DFT (LDA) gives a (001) slab of B27 iron monoboride (5.9 Å slab) a density of states within about 0.2 eV of the Fermi energy of 0.633 states/eV per atom, a spin polarization P close to the Fermi level of -53.43 % and a largest atomic spin magnetic moment of 1.971 Bohr magnetons.